Simulation summary

compound, symmetry, system, functional, electronic DOS in a window of about ±0.4 eV centered on the Fermi energy [states/eV per atom]
Rh5Sn3, Cmmm, "Sb substituting for Sn (8-fold site), 1 in 12", HSE06, 0.335